Calculated properties

r2SCAN+rVV10 on rev-vdW-DF2 geometries run on bare (111)-oriented copper surface, ordered monolayer of the sulfonic acid C10H5F17O3S (R-SO3H → RSO3* + ½ H2, R = 1H,1H,2H,2H-perfluorodecyl) (remark: not checked against measurements; a small difference, which magnifies errors) finished: differential reaction energy per molecule from 2.60 to 3.04 molecules/nm² (negative = favorable) = -3.0 eV, differential reaction energy per molecule from 3.04 to 3.64 molecules/nm² (negative = favorable) = -2.8 eV
r2SCAN run on rhombohedral BaTiO3 (space group R3m), Al-for-Ba substitution finished: minimum Al–O interatomic distance in charge state +1 = 1.82 angstrom, Al displacement from the ideal lattice site, charge state +1 = 1.38 angstrom
TASK run on SiO2 on (111) silicon (model 2), Si dangling bond (backed by three Si, a centre of the Pb family) near the interface, at a depth of 1.6 Å in the Si from interface 1 (remark: one site in one model; shallow levels aren't counted) finished: charge state of lowest formation energy with E_F at the silicon valence band edge = 0.00 e, defect charge state with the Fermi level at the Si conduction band edge = -1 e
G₀W₀@r2SCAN + r2SCAN relaxation energies run on cubic CeO2, Ti-for-Ce substitution (remark: less sure for a partly filled d or f shell; r2SCAN misplaces the host's 4f levels; the host's gap may be too narrow; not converged with the cell's size; not checked against measurements) finished: (+3/+2) level relative to the valence band maximum = 0.71 eV
one-shot HSE06 on r2SCAN+rVV10 orbitals and geometries run on (-201) slab in vacuum with 8 cation layers cleaved from bulk θ-Al2O3 (space group C2/m), indices defined for lattice constants 11.8, 2.9, 5.6 Å, nothing adsorbed (remark: not checked against measurements) finished: γ_surf (mean of both faces) = 1.3 J m-2, energy relative to the bulk α (corundum, R-3c) phase = 247.6 meV per cation, energy of the crystal that it was cut from relative to the bulk α (corundum, R-3c) phase = 45.1 meV per cation
LAK on r2SCAN geometries run on amorphous oxide of In and Zn in the atomic ratio 2:1, In atom (bonded to 6 O; 2.68 Å from the defect) at an O vacancy holding two H (charge +2; as one H on metal and a hydroxyl; the missing O was bonded to 2 In and 2 Zn; nearest metals In at 2.0 Å, Zn at 2.1 Å, In at 2.7 Å, Zn at 3.3 Å and Zn at 3.4 Å) (remark: such values missed their lab check, which had only other elements; a learned potential made the glass) finished: ¹¹⁵In quadrupolar coupling constant C_Q = -130 MHz
ωB97M-V//r2SCAN+rVV10 run on AlCl3/β-Si3N4(0001) (clean surface), non-dissociative adsorption, θ = 0.67 nm⁻² (remark: not checked against measurements; the surface is metastable, as it has a lower form; at best metastable, as a reacted form is lower in r2SCAN+rVV10) finished: adsorption energy using one-half the total energy of free Al2Cl6 as the zero = -3.59 eV
PBE0-D3(BJ)/SMD//B3LYP-D4 run on the aqueous cleavage of the Si-O bond of Si(OSiH3)2F-OSiH3 (a cluster model of SiO2) by water (helped by H2PO4⁻), 3 further explicit waters, etchant at 1 mol/L, associative path (remark: this method missed its lab check; the change with temperature is unreliable) finished: lg(k/s⁻¹) per bond from Eyring theory at 80 °C and c(etchant) = 1 mol/L = 2.9, lg(k/s⁻¹) per bond from Eyring theory at 160 °C and c(etchant) = 1 mol/L = 2.9